First-principles data

formula, space group, case, functional, remark, only stable charge [e]
rutile TiO2, -, Ce at the Ti position, DFT-HSE06, a charge may not be stable; a further charge may be stable; not checked against measurements, 0.00
MgZn7Se8, No. 216, "Ca at the Mg position, alloy with ordered site occupancies", DFT-HSE06, -, 0.00
zinc-blende BP, F-43m, Bi on P's site, DFT-HSE06, -, 0.00